Simulation summary

Fr2LiPS4 in Fddd, No. 70 by r²SCAN+rVV10 => electron band mass 0.92 m0
Sn3S in Pmm2, No. 25 by r²SCAN+rVV10 => plasma frequency 5.61 eV, RMS Fermi velocity 9.69 ×10⁵ m/s, figure of merit ρ0λ 16.3 ×10⁻¹⁶ Ω m², plasma frequency along the direction where it is lowest 5.31 eV, maximum plasma energy ħω_p 6.13 eV, product of bulk resistivity and mean free path (ρ0λ) along the optimal axis 15.8 ×10⁻¹⁶ Ω m²
Sr2Ir3CuGa4 in P-4m2 by DFT (r2SCAN) => density of states at the Fermi energy 0.44 per eV per atom
Hf10Ge7 in P-31m, No. 162 by DFT (r2SCAN) => mean Hf Bader volume 15.7 Å³, mean Ge Bader volume 23.0 Å³